Calculated properties

the gas-phase reaction Si(CH3)3(N(CH3)2) + SiF(OH)(OSiH3)2 → Si(CH3)3(OSiF(OSiH3)2) + HN(CH3)2 (second reactant: a molecular model of a silanol beside a fluoride; surface modeled: silica) was studied in PW6B95-D3(BJ)//ωB97X-D3(BJ) (remark: not checked against measurements), where its ΔH of reaction at 298 K equals -79.7 kJ/mol.
the gas-phase oxidative addition Rh(MeCp) + Si2H6 → Rh(MeCp)(SiH3)2 was studied in CCSD(T)//ωB97X-D3(BJ) (remark: the same calculation in ωB97M-V missed its lab check on transition metals' reaction enthalpies), where its ΔH of reaction at 298 K equals -242.4 kJ/mol.
Within r2SCAN-D4//PBE0-D3(BJ), the gas-phase reaction Hf(vinyl)4 → HfH(vinyl)3 + C2H2 (remark: not checked against measurements) is found to have an enthalpy change of the reaction at 298 K of 195.4 kJ/mol.
Within ωB97M-V//ωB97X-D3(BJ), the gas-phase silylation Zn(C2H5)2 + SiH4 → Zn(C2H5)(SiH3) + C2H6 (remark: not checked against measurements) is found to have a ΔH of reaction at 298 K of -47.9 kJ/mol, a Δ_rG(100 °C, 1 bar) of -52.5 kJ/mol, a Δ_rG(200 °C, 1 bar) of -53.7 kJ/mol, a Δ_rG(300 °C, 1 bar) of -54.9 kJ/mol and a Δ_rG(400 °C, 1 bar) of -56.0 kJ/mol.